Computed values

HfSnS4 in P-3m1, No. 164
functional: PBE+D3(BJ)
density: 5.344 g/cm³
mean distance to the nearest neighbour: 2.558 Å
lattice constant a: 3.632 Å
lattice constant c: 11.57 Å
mean distance from the S site to its 3 nearest neighbours: 2.558 Å